Task: estimate the transition-state theory on r²SCAN+rVV10 result for the reaction O-[C3H9Si]* + Ta(NtBu)(NMe2)3 → O-Ta(NtBu)(NMe2)2* + [C3H9Si]NMe2 (Ta(NtBu)(NMe2)3 = (tert-butylimido)tris(dimethylamido)tantalum) at a full inhibitor layer of (dimethylamino)trimethylsilane (bound by SiMe3(NMe2) + H* → SiC3H9* + C2H7N; 2.8 per nm²), less one molecule per cell, on amorphous SiO$_2$ surface with an OH density of 4.1 nm⁻² (A = 1.45 nm², P = 10 Pa) (remark: not checked against measurements; from a constrained structure, not a true saddle; one patch of a glass that a learned potential made; the slab has a lower form; the true top may be higher; with estimated vibrations).
Answer: log10 of the prefactor of the reaction from the adsorbed state in s⁻¹ at 250 °C 12.2

Q: What does transition-state theory on r²SCAN+rVV10 give for the reaction HfCl4 → HfCl3* + Cl* at a full inhibitor layer of butanethiol (bound by BuSH → C4H9S* + ½ H2; 5.6 per nm²), less one molecule per cell, on bare Cu(110) (1.08 nm² cell, gas at 10 Pa) (remark: not checked against measurements; from a constrained structure, not a true saddle; the inhibitors move aside, over an unknown barrier; the top may be a constrained point on the way into the layer; with estimated vibrations)?
A: The log10 of the prefactor of the reaction from the adsorbed state in s⁻¹ at 250 °C is 12.6 and the log10 of the first-order rate constant for reaction of the adsorbed species, in s⁻¹, at 250 °C is 3.1.